DFT results

- orthorhombic titanium disilicide (Fddd, orthorhombic), Fe replacing Ti (Fe$_\text{Ti}$): PBEsol on r²SCAN geometries (remark: not checked against measurements) solution energy (against bulk Fe and bulk Ti) 1.37 eV
- cubic zirconium nitride (Fm$\bar{3}$m, cubic), hydrogen trapped by the nitrogen vacancy, H adjacent to 6 Zr, relative to the defect-free crystal and gas-phase H$_{2}$, pure N as reservoir for the removed N: r²SCAN+rVV10 on rescaled r²SCAN geometries (remark: not checked against measurements) solution energy (without zero-point energy) 3.04 eV, solution energy (with zero-point energy from r2SCAN) 3.06 eV
- orthorhombic molybdenum mononitride (Pnma, orthorhombic), Ag replacing Mo (Ag$_\text{Mo}$): PBEsol on r²SCAN geometries (remark: not checked against measurements; the perfect host can distort, which makes this less sure) solution energy (against bulk Ag and bulk Mo) 3.76 eV
- WN (Pm-3m), Au on W's site: optB86b-vdW on r²SCAN geometries (remark: not checked against measurements) solution energy (against bulk Au and bulk W) 5.10 eV
- cubic platinum dialuminide (Fm$\bar{3}$m, cubic), carbon trapped by the platinum vacancy, C neighboring 8 Al, incl. Pt vacancy formation, μ_C from CH$_{4}$ with H$_{2}$ as product, μ_Pt from pure Pt: RPBE on rescaled r²SCAN geometries (remark: not checked against measurements) solution energy (without zero-point energy) 5.17 eV, solution energy (with zero-point energy from r2SCAN) 4.56 eV
- interstitial Zn in organosilicate glass (SiCOH) where methyl groups number one-third of the Si atoms, charge q = +1, E$_{F}$ − E$_{VBM}$ = E$_{g}$/2, mean of the per-cell minimum-energy sites: DD-PBE0 on r²SCAN geometries (remark: not checked against measurements; the glass is a bond-switching model) solution energy (against a free Zn atom) 0.47 eV
- RuAl (Pm-3m), Mg on Ru's site, rich limits set by the pure elements or spontaneous vacancies, ignoring other compounds: r2SCAN meta-GGA (remark: not checked against measurements) solution energy (Ru-rich, Mg from bulk Mg) 0.73 eV, solution energy (Al-rich, Mg from bulk Mg) -0.70 eV
- vitreous Si$_{4}$O$_{5}$N$_{2}$, one Ne atom, most stable location in one simulation box, center-to-nearest-atom distance in undisturbed glass: 2.91 Å, shortest contact: Ne···O 2.93 Å: rev-vdW-DF2 on r²SCAN+rVV10 geometries (remark: not checked against measurements; a learned potential made the glass) solution energy (from the free gas, negative if bound) -0.10 eV
- TiC (Fm-3m), interstitial Pt: optB86b-vdW on r²SCAN geometries (remark: not checked against measurements; it pushes an atom of C off its site) solution energy (against bulk Pt) 6.90 eV
- cubic Al1 Ir1 (Pm$\bar{3}$m, cubic), N interstitial (N$_\text{i}$), most stable site without zero-point energy, N next to 4 Al and 2 Ir, N taken from N2 gas: r2SCAN meta-GGA (remark: not checked against measurements; the real crystal is probably full of vacancies, unlike this ideal one) solution energy (without zero-point energy) 3.35 eV
- a-SiOCN (11 at.% H, Si$_{40}$O$_{40}$N$_{18}$C$_{10}$H$_{14}$ supercell), one Xe atom, most stable location in one simulation box, center-to-nearest-atom distance in undisturbed glass: 2.82 Å, shortest contact: Xe···H 2.84 Å: r²SCAN on r²SCAN+rVV10 geometries (remark: not checked against measurements; the glass is a bond-switching model) solution energy (from the free gas, negative if bound) 0.18 eV
- cubic nickel monoaluminide (Pm$\bar{3}$m, cubic), O interstitial (O$_\text{i}$), energetically most favorable site, O supplied by H$_{2}$O precursor, H$_{2}$ given off: PBEsol on rescaled r²SCAN geometries (remark: not checked against measurements) solution energy (without zero-point energy) 2.01 eV, solution energy (with zero-point energy from r2SCAN) 1.80 eV
- extra Rh atom in fluorosilicate glass (SiOF) with 7% F, charge q = +1, E$_{F}$ − E$_{VBM}$ = E$_{g}$/2, mean of the per-cell minimum-energy sites: HSE06 on r²SCAN geometries (remark: not checked against measurements; the glass is a bond-switching model) solution energy (against a free Rh atom) -1.52 eV
- a-SiBCN (8 at.% H, Si$_{28}$B$_{24}$N$_{54}$C$_{8}$H$_{10}$ supercell), one Ar atom, most stable location in one simulation box, center-to-nearest-atom distance in undisturbed glass: 2.57 Å, shortest contact: Ar···H 2.59 Å: rev-vdW-DF2 on r²SCAN+rVV10 geometries (remark: not checked against measurements; the glass is a bond-switching model) solution energy (from the free gas, negative if bound) -0.08 eV
- NbC (Fm-3m), Al on Nb's site: r2SCAN meta-GGA (remark: not checked against measurements) solution energy (against bulk Al and bulk Nb) 1.84 eV
- Li atom dissolved interstitially in amorphous LaAlO$_{3}$, charge q = +1, E$_{F}$ − E$_{VBM}$ = E$_{g}$/2, mean of the per-cell minimum-energy sites: r²SCAN+rVV10 on r²SCAN geometries (remark: not checked against measurements; a learned potential made the glass) solution energy (against bulk Li) -1.88 eV, solution energy (against a free Li atom) -3.50 eV